First-principles data

Zn2NiZr [Pmmn] by r²SCAN -> bare intraband plasma frequency ħω_p 4.08 eV, smallest eigenvalue of the unscreened plasma frequency tensor 3.37 eV, energy of the lowest-lying plasmon 15.03 eV, −ε1/ε2 at 633 nm 0.14, solar energy absorption of an opaque layer 39 %, daylight transmittance of a 10 nm film 29 %